SnTi4Te8 (space group R-3m), neutral nitrogen at an interstitial site, 26 atoms per supercell | DFT-LDA (remark: doubtful) | total spin moment ms of the cell: 0.000 Bohr magnetons | max. atomic spin moment ms: 0.000 Bohr magnetons
GaIn2Al5Sb4As4 (space group P1) | HISS+SOC | mean atomic volume: 27.6 Å³/atom
fluorite-type iron disilicide(110), film 3.8 angstroms in thickness | DFT-LDA | E_surf: 1.92 J m-2
CuAuPt4(110) (space group P4/mmm), film 7.8 angstroms in thickness | HSE06 hybrid DFT (remark: doubtful: it includes the strain energy of another functional's geometry) | E_surf: 1.76 J m-2
Al7GaP7As (space group Cm), neutral phosphorus vacancy (site 7 of 7), 32-atom supercell, elemental reference states | optB88-vdW (remark: doubtful: it includes the strain energy of another functional's geometry) | energy of formation: 3.63 eV
Fe5Si3 (space group P63/mcm), Ti substituting for Fe (15-fold site), 1 in 20 | r2SCAN meta-GGA | lattice parameter c: 4.662 angstrom | average nearest-neighbor distance at the 15-coordinate dopant site: 2.767 angstrom | change in cell volume per atom: 1.906 %
GaCuPt2 (space group I4/mmm), neutral gallium vacancy, 32 atoms per supercell | r2SCAN meta-GGA | density of electronic states g(E) within roughly 0.4 eV on either side of the Fermi level: 0.295 states/eV per atom
Si4C3Ge (space group Pmn21), As substituting for C (site 1 of 3), 1 in 12 | r2SCAN meta-GGA | unit-cell edge length a: 3.309 angstrom | b-axis length: 5.795 angstrom | lattice parameter c: 10.98 angstrom | average nearest-neighbor distance at the 4-coordinate dopant site: 2.267 angstrom | change in cell volume per atom: 5.100 %
Cd2HgZnTe4 (space group Amm2), B substituting for Zn, 1 in 4 | HSE06 hybrid DFT | calculated max. energy gap near EF: 0.857 eV | calculated occupied-unoccupied gap: 0.000 eV
Ir2SrAs2 (space group I4/mmm) | r2SCAN meta-GGA | formation enthalpy: -0.70 eV per atom
tricobalt nitride (Co3N) (space group P6_322), arsenic substitutional on nitrogen, 1/6 substitution | DFT (PBEsol) | substitution energy E_sub: 2.31 eV
NiPd3Sb8(0001) (space group R-3), film 11.1 angstroms in thickness | HSE06 hybrid DFT (remark: doubtful: it includes the strain energy of another functional's geometry) | E_surf: 0.90 J m-2
Ca2Cu2Ga (space group Immm), (100) surface, 6.3 Å film | HSE06 hybrid DFT | calculated band gap: 0.00 eV
Ti8Al3Ga3 (space group C2/m) | r2SCAN meta-GGA | mean atomic volume: 15.8 Å³/atom
W3NbS6Te2 (space group P3m1), nitrogen substitutional on sulfur (site 2 of 6), 1/18 substitution | rVV10 | density of electronic states g(E) within roughly 0.4 eV on either side of the Fermi level: 0.385 states/eV per atom
In8RhSc2 (space group P4/mmm), neutral indium vacancy (site 3 of 3), 33-atom supercell, elemental reference states | r2SCAN meta-GGA (remark: doubtful: it includes the strain energy of another functional's geometry) | energy of formation: 1.09 eV
KHgSe, (001) film, about 7 Å thick (on the ordered crystal's own axes), with Rb for the outermost K | HSE06@PBE | calculated minimum vertical band gap: 1.752 eV
ZnBeMgTe3 (space group P3m1) | r2SCAN meta-GGA | harmonic average of the effective mass of holes over crystal directions: 0.317 m₀
Al7As2Sb5 (space group R3m) | r2SCAN meta-GGA | unit-cell edge length a: 4.268 angstrom | lattice parameter c: 73.28 angstrom
Ni3GeSe4 (space group I-42m) | MACE-MPA-0 (machine-learned potential) | shear modulus (VRH average): 16.88 GPa | isotropic Young's modulus in the Voigt–Reuss–Hill (VRH) scheme: 47.10 GPa | c11: 84.25 GPa | c12: 71.80 GPa | c13: 68.95 GPa | c33: 84.63 GPa
copper(II) tetracyanoborate (CuB2C8N8) (space group C2/m) | DFT-LDA | magnetization M: 0.05 μB per atom
Y2MgTe4(001) (space group C2/m), film 13.1 angstroms in thickness | HSE06 hybrid DFT | calculated band gap: 0.68 eV
CoTiP(001) (space group Pnma), film 13.5 angstroms in thickness | PET-OMAD-S (machine-learned potential) | E_surf: 2.73 J m-2
Zn2CaSr3 (space group P4/mmm), neutral strontium vacancy (14-fold site), 24-atom supercell, elemental reference states | DFT (PBEsol) | energy of formation: 2.08 eV
PdIrRu(11-20) (space group P3m1), film 8.1 angstroms in thickness | DFT (PBEsol) | E_surf: 2.93 J m-2
AgPd4Sr (space group F-43m), zirconium substitutional on strontium, 1/4 substitution | r2SCAN meta-GGA | density of electronic states g(E) within roughly 0.4 eV on either side of the Fermi level: 0.614 states/eV per atom
nickel tungstate (NiWO4) (space group P2_1/c), (010) surface plane, film 9.3 angstroms in thickness | PET-OMat-S (machine-learned potential) | E_surf: 0.86 J m-2
Mg4Au3Ge (space group P4/mmm), neutral Mg-on-Au antisite (next to 6 Au and 8 Mg), 32-atom cell | DFT (PBEsol) | density of electronic states g(E) within roughly 0.4 eV on either side of the Fermi level: 0.286 states/eV per atom
L12 Ir3V, platinum substitutional on iridium, 1/24 substitution | r2SCAN+rVV10 | density of electronic states g(E) within roughly 0.4 eV on either side of the Fermi level: 0.596 states/eV per atom
Zn5PdMg2 (space group I4/mmm), copper substitutional on magnesium, 1/8 substitution | r2SCAN+rVV10 (remark: doubtful: the k-mesh, or the interpolation on it, may be too coarse) | substitution energy E_sub: 0.05 eV
Cu3Nb2O8 (space group P-1), (001) surface, 17.3 Å film | DFT (PBEsol) (remark: not the ground state) | magnetization M: 0.22 μB per atom
Zn2HgSSe2(100) (space group I-4m2), film 8.0 angstroms in thickness | GLLB-SC | calculated minimum vertical band gap: 2.035 eV